Simulation summary

1. Cu2 Ge1 O3 (Cc): HISS calculated E_g 2.53 eV
2. Cd1 Cu2 S2 Se2 Si1 (C2), Cd-site Ga, 1 in 4: PBEsol (remark: doubtful) total magnetization of the cell 0.102 Bohr magnetons, maximum site-projected spin moment 0.021 Bohr magnetons
3. Co3 Ni2 Pt1 (P3m1): PBEsol lowest ω_opt(Γ) (< 0 if imaginary) 65.48 cm^-1
4. HfZr3Sb2As2 (P3m1), neutral Zr vacancy (site 3 of 3), 32-atom cell: r²SCAN average outward displacement of the defect's nearest neighbors -0.070 Å, maximum host-atom displacement 0.083 Å
5. Cs2 Sb1 Tl1 (Imm2): PBEsol V/N 43.2 Å^3/atom
6. Ga1 In1 Zn1, (001)-cut slab, about 12 Å thick (on the ordered crystal's own axes): HSE06 calculated E_g 0.00 eV
7. Cu2CdSnTe4 (I-42m), Fe substituting for Cu, 12.5% Fe: r²SCAN50 (remark: doubtful: the cells may be in different spin or electronic states, so their differences needn't come from the stated change) calculated maximum gap around the Fermi energy 2.299 eV, calculated E_gap (HOMO-LUMO) 2.299 eV, total magnetization of the cell 3 Bohr magnetons, maximum site-projected spin moment 3.076 Bohr magnetons
8. Cd2Hg3Se2TeS2 (Pm): mBEEF enthalpy of formation -0.36 eV per atom
9. Bi2 Ge2 Te5 (R3m), Ge-site In (site 2 of 2), 1 in 8: r²SCAN+rVV10 unit-cell parameter a 4.272 Å, unit cell dimension c 54.31 Å, average distance from the dopant site to its 3 nearest neighbors 2.961 Å, volume change per atom 0.437 %
10. O4 W1 Y1 (010) surface (Cmmm), 3.4 Å film: HSE06 calculated E_g 0.00 eV
11. Li2HfCl6 (R-3), sheet, 1 layer: vdW-DF2 (remark: doubtful: it includes the strain energy of another functional's geometry) enthalpy of formation -2.09 eV per atom
12. rubidium pentafluoroantimonate(III) (Cmcm): PBEsol V/N 18.9 Å^3/atom
13. Ag4 Cu1 (110) surface (P4/mmm), 4.0 Å film: LDA (remark: doubtful: it includes the strain energy of another functional's geometry) E_surf 1.37 J/m²
14. Bi3 K2 Mg4 Rb2 Sb1 (I4mm): PET-OMAD-S (machine-learned potential) arithmetic mean of the Voigt and Reuss shear moduli 12.04 GPa, E_Hill 30.05 GPa, highest Γ-point phonon frequency of the simulation cell 242.6 cm^-1, energy relative to the composition-weighted average of RbKMg2Bi2 and RbKMg2Sb2 in their P4mm forms 1.480 meV/atom, ν (Hill average) 0.248, polycrystalline longitudinal elastic wave velocity v_l 2.820 km s⁻¹
15. Al1 As2 In5 P4 (Pm), Al-site Hg, 1 in 4: HSE06 energy of substitution 2.45 eV
16. PdSe (P42/m), Hf substituting for Pd (site 1 of 3), 1 in 16: GAM D(E) averaged from about 0.4 eV below to about 0.4 eV above E_F 0.281 states/eV per atom
17. Rb4OBr2 (I4/mmm): HSE06 enthalpy of formation -1.50 eV per atom
18. In3B2As4Sb (P1), Ge substituting for As (site 2 of 4), 1 in 16: r²SCAN energy of substitution 1.16 eV
19. Fe1 Zn4 Zr1 (F-43m), Fe-site Cr, 1 in 4: optPBE-vdW (remark: doubtful) energy of substitution 0.08 eV
20. B1 Hf2 N1 (Cmcm), neutral vacancy on the Hf sublattice (7-fold site), 32-atom cell, from the pure elements: r²SCAN E_f 4.10 eV
21. As1 F5 K1 O1 Rb1 (Imm2): PBEsol (remark: doubtful) hole eff. mass (directional harmonic avg.) 3.387 m0
22. Mg2SeTe (R3m), (11-20) surface, 19.7 Å film: HSE06 mean distance to the closest neighbouring atom 2.609 Å, film thickness measured between the outermost atomic centers 18.33 Å, minimum atomic pair distance r_min 2.490 Å
23. ScMnRh2 (Fm-3m), (110) surface, 4.4 Å film: r²SCAN work function Φ 4.11 eV
24. Ag1 Ba1 Mg1 (100) surface (I4/mmm), 11.8 Å film: r²SCAN+SOC E_surf 0.56 J/m²